tetragonal I2NpO2Pr (P4mm) / r²SCAN+rVV10 shifted to the HSE06 gap (remark: 4f levels left out) / onset of direct absorption at 1 per μm: 3.15 eV / theoretical onset above band gap: 0.15 eV / onset of direct absorption at 10 per μm: 4.00 eV / direct absorption at 589 nm: 0.00 per μm / efficiency of an ideal solar cell 0.5 μm thick by direct absorption: 2.8 %
C20H24BrNO3 (P1) / r²SCAN+rVV10 shifted to the HSE06 gap / onset of direct absorption at 1 per μm: 3.95 eV / theoretical onset above band gap: 0.18 eV / onset of direct absorption at 10 per μm: 4.17 eV / direct absorption at 589 nm: 0.00 per μm / efficiency of an ideal solar cell 0.5 μm thick by direct absorption: 0.0 %
orthorhombic Cd2Cl5Rb (Cmcm) / r²SCAN+rVV10 shifted to the HSE06 gap / onset of direct absorption at 1 per μm: 4.90 eV / theoretical onset above band gap: 0.69 eV / onset of direct absorption at 10 per μm: 5.43 eV / direct absorption at 589 nm: 0.00 per μm / efficiency of an ideal solar cell 0.5 μm thick by direct absorption: 0.0 %
monoclinic Li2O4Rb2Zr (C2/m) / r²SCAN shifted to the HSE06 gap / onset of direct absorption at 1 per μm: 5.47 eV / theoretical onset above band gap: 0.37 eV / onset of direct absorption at 10 per μm: 6.20 eV / direct absorption at 589 nm: 0.00 per μm / efficiency of an ideal solar cell 0.5 μm thick by direct absorption: 0.0 %
tetragonal CaCuF6Rb2 (P4/mmm) / r²SCAN shifted to the HSE06 gap / onset of direct absorption at 1 per μm: 4.19 eV / theoretical onset above band gap: 0.03 eV / onset of direct absorption at 10 per μm: 6.19 eV / direct absorption at 589 nm: 0.00 per μm / efficiency of an ideal solar cell 0.5 μm thick by direct absorption: 0.0 %
C10H15N5O2 (P-1) / r²SCAN+rVV10 shifted to the HSE06 gap / onset of direct absorption at 1 per μm: 4.06 eV / theoretical onset above band gap: 0.10 eV / onset of direct absorption at 10 per μm: 4.27 eV / direct absorption at 589 nm: 0.00 per μm / efficiency of an ideal solar cell 0.5 μm thick by direct absorption: 0.0 %
triclinic C10H11NO2S (P-1) / r²SCAN+rVV10 shifted to the HSE06 gap / onset of direct absorption at 1 per μm: 4.57 eV / theoretical onset above band gap: 0.04 eV / onset of direct absorption at 10 per μm: 4.69 eV / direct absorption at 589 nm: 0.00 per μm / efficiency of an ideal solar cell 0.5 μm thick by direct absorption: 0.0 %
orthorhombic chromium orthophosphate (Pnma) / r²SCAN+U shifted to the HSE06 gap / onset of direct absorption at 1 per μm: 4.46 eV / theoretical onset above band gap: 0.07 eV / onset of direct absorption at 10 per μm: 4.60 eV / direct absorption at 589 nm: 0.00 per μm / efficiency of an ideal solar cell 0.5 μm thick by direct absorption: 0.0 %
triclinic BaCuF8Na2 (P-1) / r²SCAN shifted to the HSE06 gap / onset of direct absorption at 1 per μm: 3.57 eV / theoretical onset above band gap: 0.01 eV / onset of direct absorption at 10 per μm: 4.57 eV / direct absorption at 589 nm: 0.00 per μm / efficiency of an ideal solar cell 0.5 μm thick by direct absorption: 0.5 %
Ba3ZnGe2O8 (P-3m1) / r²SCAN shifted to the HSE06 gap / onset of direct absorption at 1 per μm: 5.32 eV / theoretical onset above band gap: 0.17 eV / onset of direct absorption at 10 per μm: 5.94 eV / direct absorption at 589 nm: 0.00 per μm / efficiency of an ideal solar cell 0.5 μm thick by direct absorption: 0.0 %
monoclinic Ca3O14Si4V2 (C2/c) / r²SCAN+U shifted to the HSE06 gap / onset of direct absorption at 1 per μm: 4.69 eV / theoretical onset above band gap: 1.54 eV / onset of direct absorption at 10 per μm: 5.30 eV / direct absorption at 589 nm: 0.00 per μm / efficiency of an ideal solar cell 0.5 μm thick by direct absorption: 0.7 %
monoclinic Br6K5Li (C2/m) / r²SCAN+rVV10 shifted to the HSE06 gap / onset of direct absorption at 1 per μm: 5.61 eV / theoretical onset above band gap: 0.02 eV / onset of direct absorption at 10 per μm: 6.34 eV / direct absorption at 589 nm: 0.00 per μm / efficiency of an ideal solar cell 0.5 μm thick by direct absorption: 0.0 %
monoclinic BeGe2NiO6 (C2/c) / r²SCAN+U shifted to the HSE06 gap / onset of direct absorption at 1 per μm: 5.25 eV / theoretical onset above band gap: 0.42 eV / onset of direct absorption at 10 per μm: 5.84 eV / direct absorption at 589 nm: 0.00 per μm / efficiency of an ideal solar cell 0.5 μm thick by direct absorption: 0.0 %
rhombohedral strontium dithionate (R3) / r²SCAN+rVV10 shifted to the HSE06 gap / onset of direct absorption at 1 per μm: 7.24 eV / theoretical onset above band gap: 0.31 eV / onset of direct absorption at 10 per μm: 7.36 eV / direct absorption at 589 nm: 0.00 per μm / efficiency of an ideal solar cell 0.5 μm thick by direct absorption: 0.0 %
orthorhombic Mg2S4Sn (Pnma) / r²SCAN shifted to the HSE06 gap / onset of direct absorption at 1 per μm: 3.29 eV / theoretical onset above band gap: 0.05 eV / onset of direct absorption at 10 per μm: 3.89 eV / direct absorption at 589 nm: 0.00 per μm / efficiency of an ideal solar cell 0.5 μm thick by direct absorption: 2.3 %
hexagonal strontium nitride bromide (P63/mmc) / r²SCAN+rVV10 shifted to the HSE06 gap / onset of direct absorption at 1 per μm: 3.06 eV / theoretical onset above band gap: 0.09 eV / onset of direct absorption at 10 per μm: 3.51 eV / direct absorption at 589 nm: 0.00 per μm / efficiency of an ideal solar cell 0.5 μm thick by direct absorption: 3.7 %
K2S2O5 (P21/m) / r²SCAN shifted to the HSE06 gap / onset of direct absorption at 1 per μm: 4.80 eV / theoretical onset above band gap: 0.05 eV / onset of direct absorption at 10 per μm: 4.88 eV / direct absorption at 589 nm: 0.00 per μm / efficiency of an ideal solar cell 0.5 μm thick by direct absorption: 0.0 %
C17H18N4S (P-1) / r²SCAN+rVV10 shifted to the HSE06 gap / onset of direct absorption at 1 per μm: 3.27 eV / theoretical onset above band gap: 0.05 eV / onset of direct absorption at 10 per μm: 3.34 eV / direct absorption at 589 nm: 0.00 per μm / efficiency of an ideal solar cell 0.5 μm thick by direct absorption: 2.4 %
monoclinic La2OS2 (P21/c) / r²SCAN shifted to the HSE06 gap / onset of direct absorption at 1 per μm: 3.44 eV / theoretical onset above band gap: 0.12 eV / onset of direct absorption at 10 per μm: 3.99 eV / direct absorption at 589 nm: 0.00 per μm / efficiency of an ideal solar cell 0.5 μm thick by direct absorption: 1.4 %
orthorhombic BiCe3Cl4O4 (Pmm2) / r²SCAN+U shifted to the HSE06 gap / onset of direct absorption at 1 per μm: 3.70 eV / theoretical onset above band gap: 0.46 eV / onset of direct absorption at 10 per μm: 6.25 eV / direct absorption at 589 nm: 0.00 per μm / efficiency of an ideal solar cell 0.5 μm thick by direct absorption: 0.6 %
monoclinic C8H8Cu2N8 (P21/c) / r²SCAN+rVV10 shifted to the HSE06 gap / onset of direct absorption at 1 per μm: 4.36 eV / theoretical onset above band gap: 0.27 eV / onset of direct absorption at 10 per μm: 4.79 eV / direct absorption at 589 nm: 0.00 per μm / efficiency of an ideal solar cell 0.5 μm thick by direct absorption: 0.0 %
rhombohedral AgCl6LiMn2 (R3) / r²SCAN+U shifted to the HSE06 gap / onset of direct absorption at 1 per μm: 5.14 eV / theoretical onset above band gap: 0.28 eV / onset of direct absorption at 10 per μm: 5.40 eV / direct absorption at 589 nm: 0.00 per μm / efficiency of an ideal solar cell 0.5 μm thick by direct absorption: 0.0 %
orthorhombic dicalcium manganate (Pbam) / r²SCAN+U shifted to the HSE06 gap / onset of direct absorption at 1 per μm: 3.32 eV / theoretical onset above band gap: 0.52 eV / onset of direct absorption at 10 per μm: 3.50 eV / direct absorption at 589 nm: 0.00 per μm / efficiency of an ideal solar cell 0.5 μm thick by direct absorption: 1.8 %
trigonal trihydrogen hexacyanocobaltate (P-31m) / r²SCAN shifted to the HSE06 gap / onset of direct absorption at 1 per μm: 6.87 eV / theoretical onset above band gap: 0.12 eV / onset of direct absorption at 10 per μm: 7.69 eV / direct absorption at 589 nm: 0.00 per μm / efficiency of an ideal solar cell 0.5 μm thick by direct absorption: 0.0 %
monoclinic AlBiCl6 (P21/c) / r²SCAN+rVV10 shifted to the HSE06 gap / onset of direct absorption at 1 per μm: 5.04 eV / theoretical onset above band gap: 0.16 eV / onset of direct absorption at 10 per μm: 5.12 eV / direct absorption at 589 nm: 0.00 per μm / efficiency of an ideal solar cell 0.5 μm thick by direct absorption: 0.0 %
monoclinic Br3Cd2F (C2/m) / r²SCAN+rVV10 shifted to the HSE06 gap / onset of direct absorption at 1 per μm: 4.37 eV / theoretical onset above band gap: 0.32 eV / onset of direct absorption at 10 per μm: 5.15 eV / direct absorption at 589 nm: 0.00 per μm / efficiency of an ideal solar cell 0.5 μm thick by direct absorption: 0.0 %
Cs3TlCo2Br8 (P-3m1) / r²SCAN+U+rVV10 shifted to the HSE06 gap / onset of direct absorption at 1 per μm: 3.80 eV / theoretical onset above band gap: 0.03 eV / onset of direct absorption at 10 per μm: 3.87 eV / direct absorption at 589 nm: 0.00 per μm / efficiency of an ideal solar cell 0.5 μm thick by direct absorption: 0.3 %
trigonal CsO8PmSe2 (P-3) / r²SCAN shifted to the HSE06 gap (remark: 4f levels left out) / onset of direct absorption at 1 per μm: 6.65 eV / theoretical onset above band gap: 0.45 eV / onset of direct absorption at 10 per μm: 7.37 eV / direct absorption at 589 nm: 0.00 per μm / efficiency of an ideal solar cell 0.5 μm thick by direct absorption: 0.0 %
monoclinic Cl7Cs3U (Cm) / r²SCAN+U shifted to the HSE06 gap / onset of direct absorption at 1 per μm: 3.95 eV / theoretical onset above band gap: 0.72 eV / onset of direct absorption at 10 per μm: 5.34 eV / direct absorption at 589 nm: 0.00 per μm / efficiency of an ideal solar cell 0.5 μm thick by direct absorption: 0.4 %
tetragonal F4K2O2Te (I4/m) / r²SCAN shifted to the HSE06 gap / onset of direct absorption at 1 per μm: 5.84 eV / theoretical onset above band gap: 0.41 eV / onset of direct absorption at 10 per μm: 6.56 eV / direct absorption at 589 nm: 0.00 per μm / efficiency of an ideal solar cell 0.5 μm thick by direct absorption: 0.0 %
tetragonal BeTe2Zn (I-42d) / r²SCAN+rVV10 shifted to the HSE06 gap / onset of direct absorption at 1 per μm: 3.41 eV / theoretical onset above band gap: 0.63 eV / onset of direct absorption at 10 per μm: 3.72 eV / direct absorption at 589 nm: 0.00 per μm / efficiency of an ideal solar cell 0.5 μm thick by direct absorption: 1.4 %
C7H9ClO3 (P21) / r²SCAN+rVV10 shifted to the HSE06 gap / onset of direct absorption at 1 per μm: 4.42 eV / theoretical onset above band gap: 0.03 eV / onset of direct absorption at 10 per μm: 4.82 eV / direct absorption at 589 nm: 0.00 per μm / efficiency of an ideal solar cell 0.5 μm thick by direct absorption: 0.0 %